SevenNet-l3i5 (machine-learned potential) run on cubic GaGeBi₂ (Fm3̄m, No. 225) finished: C11 = 50.34 GPa, C12 = 50.56 GPa, C44 = 9.95 GPa
PBEsol run on rhombohedral TlTaF₆ (R3̄, No. 148) finished: C11 = 2.41 GPa, C12 = -1.55 GPa, C13 = 1.39 GPa, C33 = 5.38 GPa, C44 = 2.73 GPa
PET-OMat-S (machine-learned potential) run on rhombohedral RbOsF₆ (R3̄m, No. 166) finished: C11 = 23.70 GPa, C12 = 13.62 GPa, C13 = 6.63 GPa, C33 = 22.44 GPa, C44 = 0.67 GPa
r²SCAN+D3(BJ) run on cubic SiCl₄ (I4̄3m, No. 217) finished: C11 = 3.75 GPa, C12 = 4.95 GPa, C44 = 5.17 GPa
PET-OMAD-S (machine-learned potential) run on rhombohedral VNb₂Mo₄ (R3m, No. 160) finished: C11 = 281.4 GPa, C12 = 155.1 GPa, C13 = 155.5 GPa, C33 = 323.9 GPa, C44 = 7.31 GPa
MACE-MPA-0 (machine-learned potential) run on tetragonal ordered InAlSb₀.₅P₂.₅ (I4̄m2, No. 119) finished: C11 = 112.1 GPa, C12 = 37.39 GPa, C13 = 58.49 GPa, C33 = 95.29 GPa, C44 = -75.06 GPa
MACE-MPA-0 (machine-learned potential) run on Ba2ScAuSe6 (Fm-3m) finished: C11 = 73.76 GPa, C12 = 30.35 GPa, C44 = -3.96 GPa
PET-OMat-S (machine-learned potential) run on Li4Zn5 (I4/mmm) finished: C11 = 83.92 GPa, C12 = -2.26 GPa, C13 = 29.50 GPa, C33 = 61.93 GPa, C44 = 37.62 GPa
PET-OMAD-S (machine-learned potential) run on tetragonal CaGeAs₂ (I4̄2d, No. 122), at p = 0.5 GPa finished: C11 = 116.7 GPa, C12 = 46.53 GPa, C13 = 33.11 GPa, C33 = 35.45 GPa, C44 = 10.21 GPa
SevenNet-l3i5 (machine-learned potential) run on rhombohedral Ru₂RhNi₂Pt₅ (R3̄m, No. 166) finished: C11 = 347.6 GPa, C12 = 226.1 GPa, C13 = 144.4 GPa, C33 = 411.4 GPa, C44 = 23.08 GPa
PET-OMat-S (machine-learned potential) run on cubic MnPtNiGa (F4̄3m, No. 216) finished: C11 = 122.6 GPa, C12 = 179.9 GPa, C44 = 78.40 GPa
PET-OMat-S (machine-learned potential) run on trigonal LiYbAu₂P₂ (P3̄m1, No. 164), lattice parameters set to LiYbCu₂P₂ values finished: C11 = 312.2 GPa, C12 = 165.6 GPa, C13 = 117.9 GPa, C33 = 186.5 GPa, C44 = 27.56 GPa
PBEsol run on cubic Ag₂Se (Pn3̄m, No. 224) finished: C11 = 44.43 GPa, C12 = 44.56 GPa, C44 = -1.77 GPa
MACE-MPA-0 (machine-learned potential) run on cubic HgSnBi₂ (Fm3̄m, No. 225) finished: C11 = 43.31 GPa, C12 = 50.87 GPa, C44 = 11.47 GPa
SevenNet-0 (machine-learned potential) run on tetragonal Zr₂Nb₅ (I4/mmm, No. 139) finished: C11 = 172.0 GPa, C12 = 129.3 GPa, C13 = 128.7 GPa, C33 = 151.2 GPa, C44 = -3.03 GPa
MACE-MPA-0 (machine-learned potential) run on rhombohedral Ru₃Co₂Ni₅ (R3̄m, No. 166) finished: C11 = 379.2 GPa, C12 = 184.0 GPa, C13 = 130.2 GPa, C33 = 394.5 GPa, C44 = 37.63 GPa
vdW-DF-C09 run on rhombohedral KAu₃S₂ (R3̄m, No. 166) finished: C11 = 59.74 GPa, C12 = 63.06 GPa, C13 = 57.16 GPa, C33 = 97.89 GPa, C44 = 26.08 GPa
MACE-MPA-0 (machine-learned potential) run on TaPd2In (P4/mmm), on the lattice of ZrPd2In finished: C11 = 88.89 GPa, C12 = 109.7 GPa, C13 = 58.71 GPa, C33 = 78.13 GPa, C44 = 34.88 GPa
PBEsol run on trigonal Au₂TiF₆ (P3̄1m, No. 162) (remark: doubtful: the cell is unstable against strain in DFT) finished: C11 = 65.57 GPa, C12 = 58.68 GPa, C13 = 74.02 GPa, C33 = 180.2 GPa, C44 = -35.76 GPa
PET-OMat-S (machine-learned potential) run on tetragonal ScAgSi₂ (P4/nmm, No. 129) finished: C11 = 145.4 GPa, C12 = 89.51 GPa, C13 = 53.83 GPa, C33 = 129.8 GPa, C44 = -2.50 GPa
r2SCAN run on tetragonal MgAs₂O₆ (P4̄2₁m, No. 113) (remark: doubtful: two programs disagree under PBEsol) finished: C11 = 213.5 GPa, C12 = 143.5 GPa
PET-OMat-S (machine-learned potential) run on tetragonal MgNa₂SiSe₄ (I4̄2m, No. 121), lattice parameters set to MgAg₂SiSe₄ values finished: C11 = 56.68 GPa, C12 = 43.06 GPa, C13 = 44.00 GPa, C33 = 61.46 GPa, C44 = -6.02 GPa
r2SCAN run on cubic HfGaIr₂ (Fm3̄m, No. 225) (remark: doubtful: the cell is unstable against strain in DFT) finished: C11 = 54.09 GPa, C12 = 320.1 GPa, C44 = 73.70 GPa
PET-OMat-S (machine-learned potential) run on tetragonal Mg₄PbP₂Sb₂ (P4/mmm, No. 123) finished: C11 = 73.53 GPa, C12 = 27.23 GPa, C13 = 26.27 GPa, C33 = 50.25 GPa, C44 = -8.87 GPa